First-principles data

| formula | space group | theory | result |
|---|---|---|---|
| MnAgNa₂Cl₅ | Cmc2₁ | r²SCAN+U | effective mass of holes in the b direction 2.8 m₀; effective mass of holes in the a direction 7.0 m₀; c-axis hole effective mass 19 m₀ |
| RbNaZn2F6 | P4/mmm | r2SCAN meta-GGA | m* of holes parallel to the (001) plane 1.7 m₀; c-axis hole effective mass 0.92 m₀ |
| Mn₅VP₆O₂₄ | P1 | r²SCAN+U | m_h* (9° from c*) 34 m₀ |
| C₆H₇CdI₂NO | P-1 | r²SCAN+rVV10 | hole effective mass at 22° from the normal to the ac plane 0.84 m₀; effective mass of holes in a direction inclined at 8° to [1−11] 5.5 m₀; effective mass of holes in a direction inclined at 16° to [10−1] 40 m₀ |